According to r²SCAN+D3(BJ), intermetallic PtSn$_4$ (No. 68) (sheared by +1.5% between the [010] and [001] axes) has a density of electronic states g(E) within roughly 0.2 eV on either side of the Fermi level of 0.276 states/eV per atom, an elastic strain energy of 0.496 meV per atom and a σ$_{shear}$ of 0.407 GPa.
According to WC, Hf$_4$B$_2$GeZn (No. 187) has a density of electronic states g(E) within roughly 0.2 eV on either side of the Fermi level of 0.606 states/eV per atom.
According to HSE12s, copper molybdenum chloride (Cu$_2$MoCl$_6$) (No. 148) has a total magnetic moment per atom of 0.2 Bohr magnetons per atom.
At the PBEsol level, AgZrPO$_5$ (No. 15) shows a mean atomic volume of 13 Å³ per atom.
At the r²SCAN+rVV10 level, cobalt monogermanide (No. 194) (wurtzite starting geometry) shows an enthalpy of formation of 0.4 eV per atom.
At the PET-MAD-S 1.6 (machine-learned potential) level, intermetallic Cu$_3$Ga$_2$ (No. 164) (remark: without LO-TO splitting) shows a highest phonon wavenumber at q = 0 (without LO–TO splitting) of 257 1/cm.
At the MACE-MPA-0 (machine-learned potential) level, intermetallic SrNiCuZn (No. 160) shows a Hill-averaged shear modulus G$_H$ of 25.25 GPa, a modulus of elasticity (Hill average) of 64.21 GPa, a C$_{11}$ of 120.5 GPa, a C$_{12}$ of 46.44 GPa, a C$_{13}$ of 11.12 GPa and a C$_{33}$ of 70.80 GPa.
According to HSEsol, niobium molybdenum carbide (NbMoC$_2$) (No. 187) has a mean atomic volume of 11 Å³ per atom.
According to SCAN0, strontium hafnium selenide (No. 38) (in the unit cell of BaHfSe$_3$) has a strong-absorption edge at α = 10 × 10⁴ cm⁻¹ of 2.784 eV, a reflectivity R(λ = 589 nm) of 24.80 %, a refractive index n (λ = 589 nm) of 2.984, an extinction coefficient at 589 nm of 0.000, a refractive index n (λ = 193 nm) of 2.141 and an extinction coefficient at 193 nm of 1.564.
According to r²SCAN+D3(BJ), RuN3O3I (P63mc) has an enthalpy of formation of -0.1 eV per atom.
At the PBEsol level, Li$_2$Lu$_2$Pd$_2$SnSi (No. 160) shows a lowest zone-center optical phonon frequency (negative if imaginary) of 68.04 1/cm.
According to mBEEF, Ba$_6$SiGeO$_2$ (No. 121) has a mean atomic volume of 31 Å³ per atom.
At the HSE06 level, BaSn2O3 (C2/c) (at 2 GPa) shows a lattice constant a of 5.618 Å, a b lattice parameter of 10.72 Å, a c of 8.014 Å, a crystal density of 5.822 g/cm^3, an average nearest-neighbour interatomic distance of 2.149 Å and a minimum first-shell coordination distance d$_{min}$ of Sn of 2.045 Å.
At the WC level, aluminum diboride (No. 191) shows a mean atomic volume of 9 Å³ per atom.
According to HSE06, Pd5Li2Sb (I4/mmm) (on the lattice of Pd5Cu2Sb) has a theoretical energy gap of 0.0 eV.
According to PBEsol, intermetallic Co$_2$NiPd (No. 11) has an enthalpy of formation of 0.1 eV per atom.